formula	symmetry	system	functional	remark	result
ordered Mg$_{0.125}$Zn$_{0.875}$O	Cm	$\mathrm{Li_{Zn}}$, 2a (0.58, 0, 0.67)	r2SCAN with HSE06 band edges	further charges may be stable	(-/0) defect level above the top of the valence band 0.57 eV; (-/0) defect level below the bottom of the conduction band 2.25 eV
GdBr2F	P63/mmc	-	r2SCAN+rVV10	-	formation energy -2.92 eV atom⁻¹
Ra2In2O5	Ima2	interstitial O	HSE06	-	(2-/-) defect level above the top of the valence band 0.74 eV; (2-/-) defect level below the bottom of the conduction band 1.15 eV
OsBr4	Pbca	(011) surface, ending in Br over Br, OsBr3 and OsBr3	r2SCAN+rVV10	-	magnetic moment within the atomic spheres of the uppermost Os atoms 1.10 μB
ordered CdTe$_{0.75}$S$_{0.25}$	Pmn2$_{1}$	$\mathrm{In_{Cd}}$, Wyckoff position 2a at (0, 0.83, 0.46), chemical potentials most favourable to the defect	r2SCAN+rVV10 with HSE06 band edges	-	defect formation energy ΔH$_{D}$,q (q = +1, E$_{F}$ = E$_{V}$) -0.93 eV; defect formation energy ΔH$_{D}$,q (q = 0, E$_{F}$ = E$_{V}$) 0.69 eV; defect formation energy ΔH$_{D}$,q (q = -1, E$_{F}$ = E$_{V}$) 2.53 eV
In$_{2}$C$_{3}$N$_{6}$	R-3c	$\mathrm{In_{N}}$	r2SCAN with HSE06 band edges	-	(2+/4+) defect level above the top of the valence band 1.21 eV; (2+/4+) defect level below the bottom of the conduction band 2.16 eV
gallium antimonide GaSb	-	$\mathrm{O_{Sb}}$	r2SCAN+rVV10 with HSE06 band edges	-	number of unpaired electrons (q = -1) 0.00; number of unpaired electrons (q = -2) 1; number of unpaired electrons (q = -3) 0.00
sodium copper zirconium sulfide NaCuZrS$_{3}$	Cmcm	$\mathrm{H_{i}}$, Δμ at the growth limit of lowest defect ΔH$_{f}$	r2SCAN with HSE06 band edges	-	defect formation energy ΔH$_{D}$,q (q = +1, E$_{F}$ = E$_{V}$) 0.66 eV; defect formation energy ΔH$_{D}$,q (q = -1, E$_{F}$ = E$_{V}$) 3.16 eV
titanium indium nitride Ti$_{6}$In$_{2}$N	I4/mmm	(101) slab, Ti termination above Ti$_{2}$In	r2SCAN	-	magnetic moment within the atomic spheres of the uppermost Ti atoms 0.74 μB
Ge$_{3}$SeS$_{2}$	P2$_{1}$/m	$\mathrm{N_{S}}$, Wyckoff 2e, fractional coordinates (0.95, 0.25, 0.61), defect formation energy minimized over allowed chemical potentials	r2SCAN+rVV10 with HSE06 band edges	-	defect formation energy ΔH$_{D}$,q (q = 0, E$_{F}$ = E$_{V}$) 1.50 eV; defect formation energy ΔH$_{D}$,q (q = -1, E$_{F}$ = E$_{V}$) 1.52 eV
indium oxide In$_{2}$O$_{3}$	Ia-3	diffusion of In-site Ge via In vacancies, bixbyite, charge state -2	HSE06	-	three-dimensional migration energy 2.19 eV; highest transition-state energy among solute hops 2.12 eV
layered monoclinic GeSe$_{2}$	-	$\mathrm{Ge_{Se}}$, on the 4e position, fractional coordinates 0.17, 0.02, 0.19	HSE06	-	(0/2+) defect level above the top of the valence band 0.57 eV; (0/2+) defect level below the bottom of the conduction band 1.95 eV; (-/0) defect level above the top of the valence band 1.80 eV; (-/0) defect level below the bottom of the conduction band 0.72 eV; (2-/-) defect level above the top of the valence band 1.80 eV; (2-/-) defect level below the bottom of the conduction band 0.71 eV
lithium tungsten oxide Li$_{2}$W$_{2}$O$_{7}$	P-1	$\mathrm{Nb_{W}}$, atomic position 2i: 0.19, 0.95, 0.84	HSE06	-	(+/2+) defect level above the top of the valence band 0.81 eV; (+/2+) defect level below the bottom of the conduction band 4.30 eV; (-/+) defect level above the top of the valence band 1.44 eV; (-/+) defect level below the bottom of the conduction band 3.67 eV
TiSmO$_{3}$Cl	C2/m	(001) slab, Cl termination above Sm, from the bulk band edges	HSE06	4f levels left out	ionization potential (IP) 8.30 eV
Al$_{2}$SrSb$_{2}$O$_{7}$	R32	$\mathrm{Li_{Sr}}$, Δμ at the growth limit of lowest defect ΔH$_{f}$	r2SCAN with HSE06 band edges	further charges may be stable	midgap formation energy 2.54 eV
gallium titanium oxide Ga$_{2}$Ti$_{7}$O$_{6}$	C2/m	(100) slab, O termination above Ti	r2SCAN	-	specific surface energy 1.78 J/m²
InGeSe	R-3m	$\mathrm{Sb_{Se}}$	r2SCAN+rVV10 with HSE06 band edges	-	(-/0) defect level above the top of the valence band 0.02 eV; (-/0) defect level below the bottom of the conduction band 0.72 eV
neodymium rhodium silicide NdRh$_{3}$Si$_{2}$	Imma	(010) slab, NdRh termination above Si	r2SCAN	-	E$_{vac}$ − E$_{F}$ 3.78 eV
BaYAuS3	Cmcm	S vacancy, site 8f at 0 0.37 0.55	r2SCAN with HSE06 band edges	further charges may be stable; By its imaginary polar vibration the perfect crystal would distort at 0 K, and these numbers are for the undistorted form	ZPL energy for electron capture by the +2 charge state 1.74 eV; lattice relaxation energy for electron capture by the +2 charge state 1.04 eV; mean phonon energy ħω for electron capture at q = +2 14 meV; lower bound on the HR factor for electron capture at charge +2 73.4; classical barrier for nonradiative electron capture in the +2 charge state 0.12 eV; free-to-bound emission peak (radiative electron capture, initial q = +2) 0.69 eV
gallium aluminum nitride Ga$_{2}$AlN$_{3}$	Imm2	$\mathrm{N_{Ga}}$, Δμ at the growth limit of lowest defect ΔH$_{f}$	r2SCAN with HSE06 band edges	-	defect formation energy ΔH$_{D}$,q (q = +2, E$_{F}$ = E$_{V}$) 6.22 eV; defect formation energy ΔH$_{D}$,q (q = +1, E$_{F}$ = E$_{V}$) 6.95 eV; defect formation energy ΔH$_{D}$,q (q = 0, E$_{F}$ = E$_{V}$) 9.15 eV; defect formation energy ΔH$_{D}$,q (q = -1, E$_{F}$ = E$_{V}$) 11.36 eV; defect formation energy ΔH$_{D}$,q (q = -2, E$_{F}$ = E$_{V}$) 15.06 eV
Zn2WO4	C2/c	Re on W's site, in the growth that favours it most	r2SCAN with HSE06 band edges	-	defect formation energy ΔH$_{D}$,q (q = +1, E$_{F}$ = E$_{V}$) 2.68 eV; defect formation energy ΔH$_{D}$,q (q = 0, E$_{F}$ = E$_{V}$) 3.09 eV; defect formation energy ΔH$_{D}$,q (q = -1, E$_{F}$ = E$_{V}$) 3.85 eV; defect formation energy ΔH$_{D}$,q (q = -2, E$_{F}$ = E$_{V}$) 5.23 eV; defect formation energy ΔH$_{D}$,q (q = -3, E$_{F}$ = E$_{V}$) 6.80 eV
yttrium molybdenum oxide Y$_{6}$MoO$_{12}$	R-3	$\mathrm{Mo_{Y}}$, Δμ at the growth limit of lowest defect ΔH$_{f}$	r2SCAN with HSE06 band edges	further charges may be stable	midgap formation energy -1.48 eV
bixbyite Y$_{2}$O$_{3}$	-	$\mathrm{F_{O}}$-$\mathrm{Si_{Y}}$ associate	r2SCAN	-	metastable (+/2+) defect level above the top of the valence band 3.84 eV; metastable (0/+) defect level above the top of the valence band 3.28 eV
HP3-SiS$_{2}$	-	$\mathrm{V_{Si}}$ (q = 0), Si-rich conditions	r2SCAN	-	E$_{f}$ 4.48 eV